## HF(ads) → F(ads) + H(ads) on Ir(111) with 7.8 F atoms per nm² preadsorbed, A = 1.03 nm²
harmonic transition-state theory on rev-vdW-DF2 results
remark: this method missed its lab check on clean surfaces' barriers; only an estimate, as no saddle converged; may be too fast, as any rise to the separated fragments isn't counted; a reactant or product has no intact minimum
log10 of the backward rate constant in s⁻¹ (300 °C, per site at unit coverages): 8.3

## bond scission of adsorbed Al(CH3)Cl2 that gives Al(CH3)Cl* and Cl* on ruthenium (0001)
harmonic transition-state theory on optB88-vdW//rev-vdW-DF2 results
remark: the same calculation in rev-vdW-DF2 missed its lab check on barriers; the path may not begin at the reactant's pose; no saddle, as the path falls straight to the products
log10 of the backward rate constant in s⁻¹ (300 °C, per site at unit coverages): 10.4
log10 of the reaction probability per collision from the gas (300 °C): 0.0

## the reaction H2* → 2 H* on Rh(111) precovered with 1.3 acac per nm², 1.57 nm² cell, acac: acetylacetonate
harmonic transition-state theory on RPBE//rev-vdW-DF2 results
log10 of the backward rate constant in s⁻¹ (300 °C, per site at unit coverages): 8.9
log10 of the reaction probability per collision from the gas (300 °C, if the layer doesn't block it): -0.3

## elementary step CoI2* → CoI* + I* at the Al/Co-terminated (110) surface of CoAl
harmonic transition-state theory on RPBE//rev-vdW-DF2 results
remark: the program warned about an electronic state
log10 of the backward rate constant in s⁻¹ (300 °C, per site at unit coverages): 8.0